Calculated properties

We ran DFT (r2SCAN) on rhombohedral Y3Co2Al7 [R-3m] and found that its Fermi-level density of states is 0.58 per eV per atom.
We ran r2SCAN+U+rVV10 on tetragonal In2CrCl4 [I4/mmm] and found that its Fermi-level density of states is 0.10 per eV per atom.
When monoclinic Tl3In2Br6 [C2/m] is calculated with r2SCAN+rVV10, the Fermi-level density of states is 0.099 per eV per atom.
We ran DFT (r2SCAN) on orthorhombic ordered Pd2Sn0.5Ge0.5 [Pnma] and found that its Fermi-level density of states is 0.20 per eV per atom.
When rhombohedral Sr2Al2Br [R-3m] is calculated with r2SCAN+rVV10, the Fermi-level density of states is 0.34 per eV per atom.
When tetragonal Sr2Pd4Ga3Si [P-4m2] is calculated with DFT (r2SCAN), the Fermi-level density of states is 0.46 per eV per atom.
When tetragonal Ba2Zn4Ga3Ge [P-4m2] is calculated with DFT (r2SCAN), the Fermi-level density of states is 0.45 per eV per atom.
We ran DFT (r2SCAN) on cubic MgCu2Ga [Fm-3m] and found that its Fermi-level density of states is 0.20 per eV per atom.
We ran DFT (r2SCAN) on Nb3Mo5 [Im-3m] and found that its Fermi-level density of states is 0.48 per eV per atom.
We ran DFT (r2SCAN) on Zr4TcZn3 [P4/mmm] and found that its Fermi-level density of states is 0.45 per eV per atom.
When orthorhombic W2RhIr5 [Amm2] is calculated with DFT (r2SCAN), the Fermi-level density of states is 0.54 per eV per atom.
We ran DFT (r2SCAN) on tetragonal Ag2Zn [I4/mmm] and found that its Fermi-level density of states is 0.25 per eV per atom.
When tetragonal TbAu2Al2 [P4/nmm] is calculated with DFT (r2SCAN), the Fermi-level density of states is 0.40 per eV per atom.
When tetragonal Ni2PtSb [P4/mmm] is calculated with DFT (r2SCAN), the Fermi-level density of states is 0.48 per eV per atom.
We ran DFT (r2SCAN) on tetragonal Cu4Au3Ge [P4/mmm] and found that its Fermi-level density of states is 0.29 per eV per atom.
When tetragonal AgCuIn2Se4 [I-42m] is calculated with r2SCAN+rVV10, the Fermi-level density of states is 0.003 per eV per atom.
When orthorhombic TiS (titanium monosulfide) [Pnma] is calculated with DFT (r2SCAN), the Fermi-level density of states is 0.44 per eV per atom.
We ran DFT (r2SCAN) on rhombohedral Sc4NiRh2Au [R-3m] and found that its Fermi-level density of states is 0.58 per eV per atom.
We ran DFT (r2SCAN) on orthorhombic Sr2NiSi3 [Pmm2] and found that its Fermi-level density of states is 0.35 per eV per atom.
When RhPd2Sn4 [C2/m] is calculated with DFT (r2SCAN), the Fermi-level density of states is 0.33 per eV per atom.
When monoclinic NiPdGa [Cm] is calculated with DFT (r2SCAN), the Fermi-level density of states is 0.38 per eV per atom.
When Pd6As [P4/mmm] is calculated with DFT (r2SCAN), the Fermi-level density of states is 0.57 per eV per atom.
We ran DFT (r2SCAN) on tetragonal La2OsAgC [P4/mmm] and found that its Fermi-level density of states is 0.48 per eV per atom.
We ran DFT (r2SCAN) on trigonal Li3PrSb2 [P-3m1] and found that its Fermi-level density of states is 0.016 per eV per atom.
We ran DFT (r2SCAN) on orthorhombic YO (yttrium monoxide) [Fddd] and found that its Fermi-level density of states is 0.13 per eV per atom.
When Zr2CuGe [P21/m] is calculated with DFT (r2SCAN), the Fermi-level density of states is 0.75 per eV per atom.
When orthorhombic TaCoGe [Pnma] is calculated with DFT (r2SCAN), the Fermi-level density of states is 0.22 per eV per atom.
When hexagonal BaIn5 [P6/mmm] is calculated with DFT (r2SCAN), the Fermi-level density of states is 0.52 per eV per atom.
When hexagonal SrLa2Zn6 [P6/mmm] is calculated with DFT (r2SCAN), the Fermi-level density of states is 0.87 per eV per atom.
When Y6C3OS2 [C2/m] is calculated with DFT (r2SCAN), the Fermi-level density of states is 0.014 per eV per atom.
We ran DFT (r2SCAN) on monoclinic VW4Al [C2/m] and found that its Fermi-level density of states is 0.42 per eV per atom.
When tetragonal YCu2B2C [I4/mmm] is calculated with DFT (r2SCAN), the Fermi-level density of states is 0.21 per eV per atom.